DFT results

We ran SOGGA on TaNbMo10 (C2/m, monoclinic) and found that its density of states within about 0.4 eV of the Fermi energy is 0.549 states/eV per atom.
When Sc3ZrGa12 (P4/mmm) is calculated with DFT (LDA), the density of states within about 0.4 eV of the Fermi energy is 0.369 states/eV per atom.
When YSc6Se8 (I4/mmm, tetragonal) is calculated with MS1, the density of states within about 0.4 eV of the Fermi energy is 0.508 states/eV per atom.
We ran DFT-PBEsol on IrRhCuSi (F-43m, cubic) and found that its density of states within about 0.4 eV of the Fermi energy is 0.434 states/eV per atom.
When Y2Ir3GaSi4 (C222, orthorhombic) is calculated with DFT-PBEsol, the density of states within about 0.4 eV of the Fermi energy is 0.477 states/eV per atom.
We ran optB88-vdW on As substituting for N (site 1 of 2) in β-Cr2N (P-31m) (16.7% As) and found that its density of states within about 0.4 eV of the Fermi energy is 1.020 states/eV per atom.
We ran SCAN on Li incorporated on the Mg sublattice (Li_Mg) in Rb2NaMgF6 (Fm-3m, cubic) (1 in 4) and found that its density of states within about 0.4 eV of the Fermi energy is 1.537 states/eV per atom.
We ran DFT (LDA) on Pb incorporated on the Bi sublattice (Pb_Bi) in Sr4GaBi (C2/c, monoclinic) (1 in 4) and found that its density of states within about 0.4 eV of the Fermi energy is 0.789 states/eV per atom.